Task: estimate the PET-OMAD-S (machine-learned potential) result for ordered In0.5Al0.5Sn (P4/mmm) (remark: doubtful: it relaxed to a cell whose proportions differ from the given one's by over 8%).
Answer: shear modulus (VRH average) 6.97 GPa, Hill-averaged Young's modulus 20.01 GPa, elastic constant C11 63.54 GPa, elastic constant C12 43.72 GPa, elastic constant C13 49.07 GPa and elastic constant C33 54.04 GPa

Q: What does PET-OMAD-S (machine-learned potential) give for TaTiSi2As2 (P4mm)?
A: The shear modulus (VRH average) is 95.29 GPa, the Hill-averaged Young's modulus is 234.0 GPa, the elastic constant C11 is 237.9 GPa, the elastic constant C12 is 105.8 GPa, the elastic constant C13 is 82.42 GPa and the elastic constant C33 is 272.4 GPa.

Task: estimate the HSE06 result for Sc2RuNi (P4/mmm).
Answer: shear modulus (VRH average) 65.37 GPa, Hill-averaged Young's modulus 167.9 GPa, elastic constant C11 248.7 GPa, elastic constant C12 87.57 GPa, elastic constant C13 65.02 GPa and elastic constant C33 238.2 GPa

Q: What does PET-OMAD-S (machine-learned potential) give for Ba3Be3As2PH3 (R3)?
A: The shear modulus (VRH average) is 43.48 GPa, the Hill-averaged Young's modulus is 103.9 GPa, the ω_max(Γ) of the simulation cell is 1495 cm-1, the enthalpy of mixing ΔH_mix from the P3m1 end members BaBePH and BaBeAsH is -0.753 meV atom⁻¹, the ν (Hill average) is 0.195 and the polycrystalline P-wave velocity is 4.827 km/s.